DFT results

[DD-RSH-CAM] GaAlSb2 [P-4m2], In on Ga's site, an ordered alloy: minimum In–Sb interatomic distance in charge state 0 = 2.78 Å, distance of the In atom from the lattice site, charge 0 = 0.01 Å